Calculated properties

[r2SCAN] Zr2N2O in C2/m, +1% biaxial strain in the (100) plane: energy relative to the unstrained cell = 2.652 meV/atom, mean in-plane stress, positive in tension = 3.485 GPa
[SevenNet-0 (machine-learned potential)] Ni3Fe in Pmmn, -1% biaxial strain in the (001) plane: energy relative to the unstrained cell = 1.792 meV/atom, mean in-plane stress, positive in tension = -2.615 GPa
[PBEsol] CaMgGe in P-62m, uniaxial [0001] strain of +2.4%, laterally clamped: energy relative to the unstrained cell = 3.811 meV/atom, uniaxial stress, positive in tension = 2.273 GPa
[PBEsol] Sr2ScTaO6 in P4/mmm, [001] axis strained uniaxially by +1%: energy relative to the unstrained cell = 1.000 meV/atom, uniaxial stress, positive in tension = 2.715 GPa
[EAM (force field)] Ti2CuAl2 in R3m, +2% uniaxial strain along [0001]: energy relative to the unstrained cell = 2.034 meV/atom, uniaxial stress, positive in tension = 1.945 GPa
[MEAM (force field)] Ti2VNi3 in R-3m, [1-100] axis strained uniaxially by +2%: energy relative to the unstrained cell = 3.596 meV/atom, uniaxial stress, positive in tension = 4.127 GPa
[MACE-MPA-0 (machine-learned potential)] BaMn2As2 in I4/mmm, ε_biax = +2% in the (100) plane: energy relative to the unstrained cell = 6.024 meV/atom, mean in-plane stress, positive in tension = 2.215 GPa
[MACE-MPA-0 (machine-learned potential)] NbW2CN2 in Amm2, [100] axis strained uniaxially by -1%: energy relative to the unstrained cell = 1.905 meV/atom, uniaxial stress, positive in tension = -5.888 GPa
[PBEsol] BaCu2S2 in I4/mmm, +5.4% shear strain between [001] and [100]: energy relative to the unstrained cell = 5.259 meV/atom, shear stress = 1.718 GPa
[SevenNet-l3i5 (machine-learned potential)] Ge7S2SeTe4 in R3m, ε_biax = -0.8% in the (0001) plane: energy relative to the unstrained cell = 0.726 meV/atom, mean in-plane stress, positive in tension = -0.564 GPa
[PBEsol] Pb2YNbO6 in C2/m, ε_biax = +1.6% in the (001) plane: energy relative to the unstrained cell = 4.160 meV/atom, mean in-plane stress, positive in tension = 3.011 GPa
[MACE-MPA-0 (machine-learned potential)] VGe2 in P6_222, ε_biax = -1% in the (0001) plane: energy relative to the unstrained cell = 2.765 meV/atom, mean in-plane stress, positive in tension = -3.112 GPa
[PET-OMat-S (machine-learned potential)] Mo2WPt6Cu3 in Cmmm, ε_biax = +2% in the (001) plane: energy relative to the unstrained cell = 9.293 meV/atom, mean in-plane stress, positive in tension = 5.252 GPa
[r²SCAN+SOC] hexagonal SrNiO3 in P6_3/mmc, ε_biax = +0.8% in the (11-20) plane: energy relative to the unstrained cell = 1.177 meV/atom, mean in-plane stress, positive in tension = 1.964 GPa
[PET-OMat-S (machine-learned potential)] CrSb2 in Pnn2, +1% uniaxial strain along [100]: energy relative to the unstrained cell = 0.556 meV/atom, uniaxial stress, positive in tension = 0.754 GPa
[PBEsol] Zr3IrCoNiAl3 in P-6, ε_biax = +2.4% in the (0001) plane (remark: doubtful): energy relative to the unstrained cell = 8.425 meV/atom
[r2SCAN] β-CuCNS in R3m, ε_biax = -3% in the (10-10) plane: energy relative to the unstrained cell = 13.57 meV/atom, mean in-plane stress, positive in tension = -4.065 GPa
[r²SCAN-L] tetragonal WO3 in P4/ncc, [100] axis strained uniaxially by +2.4%: energy relative to the unstrained cell = 3.191 meV/atom, uniaxial stress, positive in tension = 3.502 GPa
[CHGNet 0.3.0 (machine-learned potential)] Co6HfZr2Si6 in C2/m, +5.4% shear strain between [010] and [001]: energy relative to the unstrained cell = 8.032 meV/atom, shear stress = 3.701 GPa
[PET-OMAD-S+D3(BJ) (machine-learned potential)] Nb3TeI7 in P3m1, +1.6% uniaxial strain along [11-20]: energy relative to the unstrained cell = 1.827 meV/atom, uniaxial stress, positive in tension = 1.225 GPa
[SevenNet-0 (machine-learned potential)] Sr2Au3AlGe4 in P-4m2, uniaxial [001] strain of +1.6%, laterally clamped: energy relative to the unstrained cell = 1.603 meV/atom, uniaxial stress, positive in tension = 1.423 GPa
[r2SCAN] CuAu-type NbIr, uniaxial [001] strain of +2%, laterally clamped (remark: doubtful): energy relative to the unstrained cell = 8.733 meV/atom
[r2SCAN] U4Ir4TlIn in P4/m, +2.25% biaxial strain in (001), no Poisson relaxation (remark: doubtful): energy relative to the unstrained cell = 18.32 meV/atom, mean in-plane stress, positive in tension = 5.803 GPa
[MACE-MPA-0+D3(BJ) (machine-learned potential)] CaAu2GeS2Se2 in C2, +1.2% biaxial strain in the (100) plane: energy relative to the unstrained cell = 0.615 meV/atom, mean in-plane stress, positive in tension = 0.318 GPa
[LDA] CoNi3Se4 in P-43m, -1.5% biaxial strain in (110), no Poisson relaxation: energy relative to the unstrained cell = 3.136 meV/atom, mean in-plane stress, positive in tension = -1.993 GPa
[MACE-MPA-0+D3(BJ) (machine-learned potential)] In2Al3PAs4 in Imm2, ε_biax = +3% in the (001) plane: energy relative to the unstrained cell = 9.837 meV/atom, mean in-plane stress, positive in tension = 2.115 GPa
[PET-OMAD-S+D3(BJ) (machine-learned potential)] scheelite LuVO4, ε_biax = +1.6% in the (001) plane: energy relative to the unstrained cell = 3.669 meV/atom, mean in-plane stress, positive in tension = 2.961 GPa
[EAM (force field)] Co2Pd3Fe in Pmm2, -1% uniaxial strain along [001]: energy relative to the unstrained cell = 0.592 meV/atom, uniaxial stress, positive in tension = -1.464 GPa
[rigid-ion Morse (force field)] GeSi2O6 in C222, ε_biax = -0.8% in the (001) plane: energy relative to the unstrained cell = 0.782 meV/atom, mean in-plane stress, positive in tension = -1.057 GPa
[rev-vdW-DF2] Mg2CdGeS4 in Cm, ε_biax = +3% in the (001) plane: energy relative to the unstrained cell = 14.28 meV/atom, mean in-plane stress, positive in tension = 3.810 GPa
[PET-OMat-S (machine-learned potential)] InGa2Se4 in P-42m, +2.4% biaxial strain in (100), no Poisson relaxation: energy relative to the unstrained cell = 6.092 meV/atom, mean in-plane stress, positive in tension = 1.341 GPa
[MACE-MPA-0 (machine-learned potential)] MnCo2InN in P4/mmm, [001] axis strained uniaxially by -1.6%: energy relative to the unstrained cell = 2.250 meV/atom, uniaxial stress, positive in tension = -3.773 GPa